{"compound": "amorphous Al2O3 with 7.2 OH per nm²", "system": "reaction [C2H5O]* + MoF6 → F* + [C2H5O]MoF5 at a full inhibitor layer of ethanol (bound by EtOH + OH* → C2H5O* + H2O; 5.4 per nm²), less one molecule per cell,, 1.11 nm² cell, gas at 10 Pa", "method": "transition-state theory on r2SCAN+rVV10", "remark": "not checked against measurements; from a constrained structure, not a true saddle; one patch of a glass that a learned potential made; the slab has a lower form; with estimated vibrations", "Arrhenius activation energy at 400 °C, relative to the adsorbed state [eV]": 0.35, "log10 of the attempt frequency for reaction from the adsorbed state in s⁻¹ at 400 °C": 13.2, "decadic logarithm of the rate coefficient in s⁻¹ for reaction out of the adsorbed state at 400 °C": 10.6, "log10 of the backward rate constant (s⁻¹) at 400 °C": 4.2, "log10 of the reactive sticking coefficient at 400 °C": -1.9}
{"compound": "clean (100)-oriented TiN surface", "system": "reaction [CH3S]* + Ru(EtCp)2 → EtCp* + [CH3S]Ru(EtCp) (Ru(EtCp)2 = bis(ethylcyclopentadienyl)ruthenium) at a full inhibitor layer of methanethiol (bound by MeSH → CH3S* + ½ H2; 6.2 per nm²), 1.78 nm² supercell, gas pressure 10 Pa", "method": "transition-state theory on optB88-vdW//r2SCAN+rVV10", "remark": "not checked against measurements; from a constrained structure, not a true saddle; with estimated vibrations", "Arrhenius activation energy at 250 °C, relative to the adsorbed state [eV]": 6.01, "decadic logarithm of the rate coefficient in s⁻¹ for reaction out of the adsorbed state at 250 °C": -44.5, "log10 of the reactive sticking coefficient at 250 °C": -55.0}
{"compound": "(110)-oriented W with a (2×1) superstructure of O in threefold hollows (one O per two surface W atoms)", "system": "reaction SiMe3(NMe2) → C5H14NSi* + H* (by C-H scission, on the surface's metal atoms; SiMe3(NMe2) = (dimethylamino)trimethylsilane), 1.13 nm² supercell, gas pressure 10 Pa", "method": "transition-state theory on rev-vdW-DF2//r2SCAN+rVV10", "remark": "this method missed its lab check on sticking probabilities; a lower path may exist", "Arrhenius activation energy at 250 °C, relative to the adsorbed state [eV]": 0.20, "decadic logarithm of the rate coefficient in s⁻¹ for reaction out of the adsorbed state at 250 °C": 11.6, "log10 of the backward rate constant (s⁻¹) at 250 °C": 11.9, "log10 of the reactive sticking coefficient at 250 °C": -0.6}
{"compound": "clean Mo(110)", "system": "reaction MoOCl4 → MoOCl3* + Cl* at a full inhibitor layer of pyridine (bound by pyridine → C5H4N* + ½ H2; 4.6 per nm²), 1.54 nm² supercell, gas pressure 10 Pa", "method": "transition-state theory on rev-vdW-DF2//r2SCAN+rVV10", "remark": "not checked against measurements; a higher saddle may lie on the way; each molecule is taken to wait as the bound ion; from a constrained structure, not a true saddle; the adsorbed precursor is ionized, so this holds only at about one per cell; the top may be a constrained point on the way into the layer; with estimated vibrations", "Arrhenius activation energy at 400 °C, relative to the adsorbed state [eV]": 2.13, "decadic logarithm of the rate coefficient in s⁻¹ for reaction out of the adsorbed state at 400 °C": -3.8, "base-10 logarithm of the per-site forward rate in s⁻¹ at 400 °C, assuming no reverse reaction": -3.8}
{"compound": "amorphous HfO2 with 6.7 OH per 100 Å² of surface", "system": "reaction O-H* + Hf(NEtMe)4 → O-Hf(NEtMe)3* + HNEtMe (Hf(NEtMe)4 = tetrakis(ethylmethylamido)hafnium) at a full inhibitor layer of aniline (bound by aniline + OH* → C6H6N* + H2O; 4.2 per nm²), 1.19 nm² supercell, gas pressure 10 Pa", "method": "transition-state theory on r2SCAN+rVV10", "remark": "not checked against measurements; a surface atom is drawn up, over an unknown barrier; an unconfirmed saddle; crowded by its periodic images; one patch of a glass that a learned potential made; with estimated vibrations", "Arrhenius activation energy at 250 °C, relative to the adsorbed state [eV]": 2.15, "log10 of the attempt frequency for reaction from the adsorbed state in s⁻¹ at 250 °C": 9.4, "decadic logarithm of the rate coefficient in s⁻¹ for reaction out of the adsorbed state at 250 °C": -11.3}
{"compound": "amorphous TiO2 with 4.1 OH per 100 Å² of surface", "system": "reaction Ru(tmm)(CO)3 → Ru(tmm)(CO)2* + CO (Ru(tmm)(CO)3 = tricarbonyl(trimethylenemethane)ruthenium) at a full inhibitor layer of pyridine (bound by pyridine + H* → C5H6N*; 1.4 per nm²), 1.46 nm² supercell, gas pressure 10 Pa", "method": "transition-state theory on r2SCAN+rVV10", "remark": "not checked against measurements; an unconfirmed saddle; one patch of a glass that a learned potential made; the reference layer relaxed to a lower form; with estimated vibrations", "Arrhenius activation energy at 250 °C, relative to the adsorbed state [eV]": 1.71, "log10 of the attempt frequency for reaction from the adsorbed state in s⁻¹ at 250 °C": 12.7, "decadic logarithm of the rate coefficient in s⁻¹ for reaction out of the adsorbed state at 250 °C": -3.8, "log10 of the backward rate constant (s⁻¹) at 250 °C": 6.9, "log10 of the reactive sticking coefficient at 250 °C": -15.2}
{"compound": "bare Ru(0001)", "system": "reaction Hf(NMe2)4 → C8H23HfN4* + H* (by C-H scission; Hf(NMe2)4 = tetrakis(dimethylamido)hafnium) at a full inhibitor layer of thiophene (bound by thiophene → C4H4S*; 2.5 per nm²), less one molecule per cell,, 1.57 nm² cell, gas at 10 Pa", "method": "transition-state theory on rev-vdW-DF2//r2SCAN+rVV10", "remark": "not checked against measurements; with estimated vibrations", "Arrhenius activation energy at 250 °C, relative to the adsorbed state [eV]": 0.41, "decadic logarithm of the rate coefficient in s⁻¹ for reaction out of the adsorbed state at 250 °C": 9.2, "log10 of the backward rate constant (s⁻¹) at 250 °C": 5.2, "log10 of the reactive sticking coefficient at 250 °C": -2.2}
{"compound": "OH-terminated wz-CoO(0001), 5.7 bridge-bonded OH per nm², a model for cobalt's native oxide", "system": "reaction Ru(EtCp)2 → C14H17Ru* + H* (by C-H scission, and then H2O leaves to the gas; Ru(EtCp)2 = bis(ethylcyclopentadienyl)ruthenium) at a full inhibitor layer of aniline (bound by aniline + OH* → C6H6N* + H2O; 3.6 per nm²), less one molecule per cell,, 1.40 nm² supercell, gas pressure 10 Pa", "method": "transition-state theory on rev-vdW-DF2//r2SCAN+rVV10", "remark": "not checked against measurements; an unconfirmed saddle; the reference layer relaxed to a lower form; this method nearly closes the oxide's gap; with estimated vibrations", "Arrhenius activation energy at 250 °C, relative to the adsorbed state [eV]": 1.93, "decadic logarithm of the rate coefficient in s⁻¹ for reaction out of the adsorbed state at 250 °C": -6.2, "log10 of the reactive sticking coefficient at 250 °C": -17.6}
{"compound": "a-Si3N4 surface bearing 4.3 NH2 groups and 4.3 NH groups per nm²", "system": "reaction AsH3 → AsH2* + H* (with the H going to the surface's N, opening one of the surface's Si-N bonds), 1.16 nm² supercell, gas pressure 10 Pa", "method": "transition-state theory on r2SCAN+rVV10", "remark": "this method missed its lab check on sticking probabilities; its edge-sharing tetrahedra may be unusually reactive; one patch of a glass that a learned potential made; the slab has a lower form", "Arrhenius activation energy at 250 °C, relative to the adsorbed state [eV]": 1.14, "log10 of the attempt frequency for reaction from the adsorbed state in s⁻¹ at 250 °C": 12.2, "decadic logarithm of the rate coefficient in s⁻¹ for reaction out of the adsorbed state at 250 °C": 1.2, "log10 of the backward rate constant (s⁻¹) at 250 °C": 5.2, "base-10 logarithm of the per-site forward rate in s⁻¹ at 250 °C, assuming no reverse reaction": -6.6}
{"compound": "amorphous WO3 with an OH density of 4.1 nm⁻², as a model of native W oxide", "system": "reaction O-H* + MoOCl4 → O-MoOCl3* + HCl, 1.46 nm² supercell, gas pressure 10 Pa", "method": "transition-state theory on optB88-vdW//r2SCAN+rVV10", "remark": "r2SCAN+rVV10 missed its lab check on sticking probabilities; a lower path may exist; one patch of a glass that a learned potential made; the saddle may be that of another motion", "Arrhenius activation energy at 250 °C, relative to the adsorbed state [eV]": 0.73, "decadic logarithm of the rate coefficient in s⁻¹ for reaction out of the adsorbed state at 250 °C": 6.2, "log10 of the backward rate constant (s⁻¹) at 250 °C": 8.1, "log10 of the reactive sticking coefficient at 250 °C": -2.1}
{"compound": "amorphous MoO3 with 4.1 OH per nm² (a model of molybdenum's native oxide)", "system": "reaction O-H* + HfCl4 → O-HfCl3* + HCl at a full inhibitor layer of butanethiol (bound by BuSH + OH* → C4H9S* + H2O; 4.1 per nm²), less one molecule per cell,, 1.46 nm² cell, gas at 10 Pa", "method": "transition-state theory on r2SCAN+rVV10", "remark": "not checked against measurements; from a constrained structure, not a true saddle; one patch of a glass that a learned potential made; the products lie above the transition state; with estimated vibrations", "Arrhenius activation energy at 250 °C, relative to the adsorbed state [eV]": 0.57, "log10 of the attempt frequency for reaction from the adsorbed state in s⁻¹ at 250 °C": 13.1, "decadic logarithm of the rate coefficient in s⁻¹ for reaction out of the adsorbed state at 250 °C": 7.6, "log10 of the reactive sticking coefficient at 250 °C": -0.1}
{"compound": "amorphous SiO2 with 4.1 OH per 100 Å² of surface", "system": "reaction O-H* + Ru(EtCp)2 → O-Ru(EtCp)* + EtCpH (Ru(EtCp)2 = bis(ethylcyclopentadienyl)ruthenium) at a full inhibitor layer of pivalic acid (bound by tBuCOOH + OH* → C5H9O2* + H2O; 2.8 per nm²), less one molecule per cell,, 1.45 nm² supercell, gas pressure 10 Pa", "method": "transition-state theory on r2SCAN+rVV10", "remark": "not checked against measurements; an unconfirmed saddle; one patch of a glass that a learned potential made; the slab has a lower form; with estimated vibrations", "Arrhenius activation energy at 250 °C, relative to the adsorbed state [eV]": 2.04, "log10 of the attempt frequency for reaction from the adsorbed state in s⁻¹ at 250 °C": 11.1, "decadic logarithm of the rate coefficient in s⁻¹ for reaction out of the adsorbed state at 250 °C": -8.6, "log10 of the backward rate constant (s⁻¹) at 250 °C": 7.3, "log10 of the reactive sticking coefficient at 250 °C": -20.2}
{"compound": "clean Pt(111)", "system": "reaction butanal → C4H7O* + H* (by C-H scission), 1.07 nm² supercell, gas pressure 10 Pa", "method": "transition-state theory on r2SCAN+rVV10", "remark": "this method missed its lab check on sticking probabilities; its electronic state is in doubt", "Arrhenius activation energy at 250 °C, relative to the adsorbed state [eV]": 0.09, "log10 of the attempt frequency for reaction from the adsorbed state in s⁻¹ at 250 °C": 12.5, "decadic logarithm of the rate coefficient in s⁻¹ for reaction out of the adsorbed state at 250 °C": 11.7, "log10 of the backward rate constant (s⁻¹) at 250 °C": 2.1, "log10 of the reactive sticking coefficient at 250 °C": 0.0}
{"compound": "disordered RuO2 adlayer on Ru(0001) with surface OH coverage of 3.8 per nm² (model of native RuOx on Ru)", "system": "reaction O-H* + Ru(tmm)(CO)3 → O-Ru(CO)3(tmm·H)* (Ru(tmm)(CO)3 = tricarbonyl(trimethylenemethane)ruthenium), 1.57 nm² supercell, gas pressure 10 Pa", "method": "transition-state theory on r2SCAN+rVV10", "remark": "this method missed its lab check on sticking probabilities; a lower path may exist; includes a change of the surface's moments; one patch of a glass that a learned potential made; the adsorbed molecule has a nearly broken bond", "Arrhenius activation energy at 250 °C, relative to the adsorbed state [eV]": 1.02, "log10 of the attempt frequency for reaction from the adsorbed state in s⁻¹ at 250 °C": 14.5, "decadic logarithm of the rate coefficient in s⁻¹ for reaction out of the adsorbed state at 250 °C": 4.7, "base-10 logarithm of the per-site forward rate in s⁻¹ at 250 °C, assuming no reverse reaction": -0.6}
{"compound": "clean C54-TiSi2(001)", "system": "reaction BuSH → SBu* + H* (by S-H scission; BuSH = butanethiol), 1.57 nm² supercell, gas pressure 10 Pa", "method": "transition-state theory on optB88-vdW//r2SCAN+rVV10", "remark": "r2SCAN+rVV10 missed its lab check on sticking probabilities; the slab has a lower form", "Arrhenius activation energy at 250 °C, relative to the adsorbed state [eV]": 0.22, "decadic logarithm of the rate coefficient in s⁻¹ for reaction out of the adsorbed state at 250 °C": 10.8, "log10 of the backward rate constant (s⁻¹) at 250 °C": 4.3, "log10 of the reactive sticking coefficient at 250 °C": 0.0}
{"compound": "AlN(0001) with 3/4 ML NH2 and 1/4 ML NH3 on the top-layer Al atoms", "system": "reaction N-H* + HfCpCl3 → N-Hf(C5H5)Cl2* + HCl (HfCpCl3 = trichloro(cyclopentadienyl)hafnium), 1.00 nm² supercell, gas pressure 10 Pa", "method": "transition-state theory on HSE06-D3(BJ)//r2SCAN+rVV10", "remark": "r2SCAN+rVV10 missed its lab check on sticking probabilities; the polar slab has an unscreened field", "Arrhenius activation energy at 250 °C, relative to the adsorbed state [eV]": 0.94, "decadic logarithm of the rate coefficient in s⁻¹ for reaction out of the adsorbed state at 250 °C": 1.5, "log10 of the reactive sticking coefficient at 250 °C": -9.9}
{"compound": "clean Cu(111)", "system": "reaction Ru(tmm)(CO)3 → Ru(tmm)(CO)2* + CO* (Ru(tmm)(CO)3 = tricarbonyl(trimethylenemethane)ruthenium) at a full inhibitor layer of hexafluoroacetylacetone (enol) (bound by Hhfac → C5HO2F6* + ½ H2; 2.7 per nm²), 1.48 nm² supercell, gas pressure 10 Pa", "method": "transition-state theory on optB88-vdW//r2SCAN+rVV10", "remark": "not checked against measurements; a higher saddle may lie on the way; from a constrained structure, not a true saddle; the inhibitors move aside, over an unknown barrier; with estimated vibrations", "Arrhenius activation energy at 250 °C, relative to the adsorbed state [eV]": 2.13, "decadic logarithm of the rate coefficient in s⁻¹ for reaction out of the adsorbed state at 250 °C": -7.5, "base-10 logarithm of the per-site forward rate in s⁻¹ at 250 °C, assuming no reverse reaction": -16.9}